Calculated properties

antipolar orthorhombic (Pbca) HfO2 with Mg on 6.25% of the cation sites and Ta on 12.5% of the cation sites, stress-free, one quasi-random Hf26Ta4Mg2O64 cell; r2SCAN+rVV10; cell volume normalised by the number of cation sites: 32.47 Å³